Diffusion of interstitial Ar in zirconium disilicide in Cmcm, no. 63 (kick-out configuration with Ar in place of Si at the energy minimum, taken at the highest saddle for 3D migration, with 3 Zr and 7 Si around Ar and host Si away from the lattice positions) was studied in r2SCAN, where its nearest Ar–Zr separation equals 2.47 Å, its nearest Ar–Si separation equals 2.53 Å and its Ar offset from the closest perfect-lattice Si position (a vacancy) equals 1.50 Å.